Compound; Space group; Case; Functional; Remark; Result
rhombohedral Cu2 Ni1 Rh1(11-20); No. 166; 3.9 Å film; PBEsol; -; calculated Eg 0.0 eV
tetragonal Ag2 V3; No. 139; Ti dopant on a vanadium site (8-fold site), 1 in 15; r2SCAN+rVV10; -; substitutional energy 0.4 eV
orthorhombic Ti1 W1; No. 59; neutral missing Ti atom (next to 8 Ti and 6 W), 32-atom cell; HSE06; -; average DOS within approximately ±0.4 eV of the Fermi level 0.783 states/eV per atom
S2 Sb1; -; Bi dopant on a S site (next to 1 Sb) in a sheet, 1 in 20; PBEsol; -; "net spin magnetisation per cell 0.999 μ_B; max. atomic spin moment ms 0.181 μ_B"
rhombohedral C3 Mo2 Zr2(11-20); No. 160; 4.7 Å film; HSE06; -; work function φ 3.3 eV
orthorhombic Co1 Rh1 Sc1 Sn1; No. 47; -; WC; -; "average DOS within approximately ±0.4 eV of the Fermi level 0.552 states/eV per atom; spin polarization ratio near the Fermi energy 4.68 %; max. atomic spin moment ms 0.814 μ_B"
triclinic C3 Cr2 Ta2; No. 2; Zr dopant on a Ta site, 1 in 10; HSE06; -; average DOS within approximately ±0.4 eV of the Fermi level 0.262 states/eV per atom
monoclinic Ge4 Nb1 Ni4 W3; No. 6; -; LDA; doubtful: it includes the strain energy of another functional's geometry; E_form -0.2 eV/atom
tetragonal As1 Np1 Te1(100); No. 129; 10.1 Å film; PBEsol; -; total magnetic moment per atom 1.2 μB per atom
monoclinic Al2 B3 N6 Sc1; No. 8; Ge dopant on an Al site (site 2 of 2), 1 in 6; GAM; -; "net spin magnetisation per cell 1 μ_B; max. atomic spin moment ms 0.297 μ_B"
EuCoO3 perovskite(100); -; 10.6 Å film; HSE06; doubtful; ionisation energy 6.9 eV
Mg15BiTe16; I-43m; -; LDA; doubtful; max. atomic spin moment ms 0.001 μ_B